Compound	Case	Method	Remark	Equilibrium charge state for E$_F$ = E$_{VBM}$ of a-Al$_2$O$_3$ [e]	q(E$_F$ = E$_{CBM}$), a-Al$_2$O$_3$ [e]
O vacancy decorated with H and F near the interface of amorphous Al$_2$O$_3$ on amorphous SiO$_2$	z = 1.2 Å into amorphous Al$_2$O$_3$, with z = 0 at interface 1	HISS	one site in one model; shallow levels aren't counted; includes a wider rearrangement of the stack	2	0.00